Computed values

## La-Rh-Au compound La2Rh3Au (space group R-3m), point defect Ag_Rh, substitution level 1/12
DFT-r2SCAN results
unit-cell parameter a: 5.568 angstrom
c-axis lattice parameter: 13.23 angstrom
mean dopant–neighbour distance over the 6 closest atoms: 2.778 angstrom
relative change in volume per atom: 1.185 %

## Y2MnS4 (space group Cmc21)
DFT-r2SCAN results
remark: not the ground state
unit-cell parameter a: 3.789 angstrom
length of lattice vector b: 12.42 angstrom
c-axis lattice parameter: 12.84 angstrom

## ordered Cd0.75Zn0.25Se (space group Amm2), point defect In_Cd (site 2 of 2), substitution level 1/12
DFT-r2SCAN results
unit-cell parameter a: 4.253 angstrom
length of lattice vector b: 8.549 angstrom
c-axis lattice parameter: 12.12 angstrom
mean dopant–neighbour distance over the 4 closest atoms: 2.687 angstrom
relative change in volume per atom: 1.130 %

## MoTiSSe3 (space group P-6m2), point defect Sb_Ti, substitution level 1/6
r2SCAN+D3(BJ) results
unit-cell parameter a: 3.376 angstrom
c-axis lattice parameter: 25.38 angstrom
mean dopant–neighbour distance over the 6 closest atoms: 2.683 angstrom
relative change in volume per atom: 1.694 %

## Sn7Ge2Si5 (space group R3m)
DFT-r2SCAN results
unit-cell parameter a: 4.268 angstrom
c-axis lattice parameter: 73.59 angstrom

## Mg-Rh-Cu compound Mg5Rh6Cu (space group C2/m), point defect Pd_Rh (next to 2 Cu, 6 Mg and 6 Rh), substitution level 1/12
DFT-r2SCAN results
unit-cell parameter a: 7.514 angstrom
length of lattice vector b: 13.00 angstrom
c-axis lattice parameter: 4.336 angstrom
mean dopant–neighbour distance over the 14 closest atoms: 2.833 angstrom
relative change in volume per atom: 0.351 %

## Mg2SiO4 (magnesium orthosilicate) (space group Fd-3m), point defect H_O, substitution level 1/32
DFT-HSE06 results
unit-cell parameter a: 8.096 angstrom
average distance from the dopant site to its nearest neighbor: 1.495 angstrom
relative change in volume per atom: 1.345 %

## epsilon-tantalum nitride (space group P-62m), point defect Ir_Ta (6-fold site), substitution level 1/18
DFT-r2SCAN results
unit-cell parameter a: 5.222 angstrom
c-axis lattice parameter: 2.909 angstrom
relative change in volume per atom: 0.788 %